DFT results

* CoTaB2 (Pnma, no. 62), r2SCAN-relaxed structure, b < a < c: LAK vF (Fermi-surface average) 2.38 ×10⁵ m/s
* Ga5Pd (I4/mcm, no. 140), at the r2SCAN equilibrium geometry: hybrid DFT (HSE06) vF (Fermi-surface average) 10.9 ×10⁵ m/s